Calculated properties

- Mo (space group Im-3m), B-F pair (interstitial B and F off-centre on a vacant Mo site), 108-site supercell, 1.47 Å apart, sharing no host neighbours, B beside 5 Mo, F beside 5 Mo: PBEsol on rescaled r2SCAN geometries (remark: not checked against measurements; may include binding to the vacancy beside F; the interaction reaches far, so further shells and periodic images may matter) binding energy Eb (positive values indicate an attractive interaction) 1.973 eV
- Ru (space group No. 194), substitutional-interstitial Ti-N pair (Ti on the Ru site), 96-site supercell, 1.98 Å apart, sharing 4 host neighbours, N beside 5 Ru: r²SCAN (remark: not checked against measurements) binding energy Eb (positive values indicate an attractive interaction) 0.937 eV